DFT results

crystal; space group; method; remark; alloy formation enthalpy from the P4/nmm parent compounds YFeB and YFeC [meV atom⁻¹]
Y4Fe4B3C; I4mm; LDA; doubtful: it includes the strain energy of another functional's geometry; 12.82
Fe4Y4BC3; I4mm, no. 107; LDA; doubtful: it includes the strain energy of another functional's geometry; -9.704